{"compound": "phosphorus at the coincidence-lattice interface between the (111) face of Rh and the (0001) face of Ti", "system": "solute replacing Rh at its most open site, area per solute 1.00 nm², 16:13 surface unit-cell matching, misorientation 13.9°, Ti ε = 1.6% / 1.6%", "method": "r²SCAN", "remark": "not checked against measurements; an idealized interface, with no sites tried inside the Ti", "energy change on moving the solute from a substitutional site in bulk Rh to the segregation site [eV]": -0.10}
{"compound": "cubic diamond (C)", "system": "V_{C}–Be_{C} center, charge -3, spin 1/2, about Cs symmetry, nucleus: C with 3 C at 1.49 to 1.52 Å, 2.68 Å from the atom with the most spin", "method": "PBEsol on HSE06 geometries", "remark": "not a gapped ground state in this method", "isotropic HFCC for ¹³C [MHz]": 25.3, "b(¹³C) (where A∥ = a + 2b) [MHz]": -3.08, "Voronoi atomic spin population ρ [electrons]": 0.057}
{"compound": "reaction SiClN(C(CH3)(NCH3))(CH3)* → Me-amd* + SiCl* on Sc/Si-terminated ScSi(010) (axes c < a < b)", "system": "Me-amd: N,N'-dimethylacetamidinate", "method": "RPBE//rev-vdW-DF2", "remark": "the barrier may be far too high, as the path may not begin at the reactant's lowest pose", "forward activation barrier from the adsorbed reactant [eV]": 0.24}
{"compound": "AlN", "system": "V_{N}–Ga_{Al} center, charge -2, spin 1/2, about Cs symmetry, nucleus: Al with 4 N at 1.88 to 1.91 Å, 3.32 Å from the atom with the most spin, mean of 2 alike", "method": "r2SCAN on HSE06 geometries", "²⁷Al quadrupolar coupling constant [MHz]": -2.99, "Voronoi atomic spin population ρ [electrons]": 0.006}
{"compound": "bare (001)-oriented monoclinic ZrO2 surface", "system": "ordered monolayer of the carboxylic acid C19H38O2 (R-COOH → RCOO* + H*, R = octadecyl, H* on a surface anion)", "method": "r2SCAN+rVV10 on rev-vdW-DF2 geometries", "remark": "not checked against measurements; the surface may rebuild to a lower form; a small difference, which magnifies errors; at one density or more, includes a rearrangement of the surface", "ΔE_rxn per additional molecule for a coverage change from 2.48 to 3.73 nm⁻² (exothermic if negative) [eV]": -3.9}
{"compound": "uncharged 180° domain wall in a CuInP2S6-type monolayer of CuGaP2S6", "system": "started between two rows of mobile ions, two walls per 4 cells", "method": "GGA-PBEsol", "remark": "not checked against measurements; the wall may be at a saddle, and functionals differ widely", "domain-wall energy per unit length (negative when stripes are favoured) [meV/Å]": -9.88, "domain-wall width from the steepest row-to-row gradient [Å]": 5.1, "maximum polar displacement within a domain as a fraction of the single-domain value": 1.01}
{"compound": "α-cristobalite SiO2(101) slab with 4.9 single Si–OH groups per square nanometer of surface", "system": "reaction O-H* + SnMe(NMe2)3 → O-SnMe(NMe2)2* + HNMe2 (first ligand exchange), A_cell = 1.63 nm²", "method": "r2SCAN+rVV10", "length of the newly formed Sn–O bond in the product [Å]": 1.98}
{"compound": "a-InZnO (In:Zn = 1:5)", "system": "Zn atom (bonded to 4 O at 1.94 to 2.04 Å) (the higher in coupling of 2 such), melt-quench model no. 3, without defects", "method": "HSE06 on r2SCAN geometries", "remark": "such values missed their lab check; a learned potential made the glass", "⁶⁷Zn quadrupolar coupling constant C_Q [MHz]": 24.0}